DFT results

| crystal | system | method | remark | ⁷¹Ga C_Q [MHz] | EFG asymmetry parameter η |
|---|---|---|---|---|---|
| amorphous oxide of In and Ga in the atomic ratio 1:1 | Ga atom (bonded to 5 O; 3.80 Å from the defect) at interstitial H (charge -1; as H on metal; nearest metals Ga at 1.5 Å, Ga at 1.7 Å, Ga at 2.9 Å, In at 3.0 Å and In at 3.3 Å) | DFT-r2SCAN | such values missed their lab check; a learned potential made the glass; usually not the lowest form at this charge | -15.0 | 0.65 |